Simulation summary

r2SCAN meta-GGA gives Li$_3$P$_7$ (#161) a ΔH$_f$ of -0.4 eV/atom.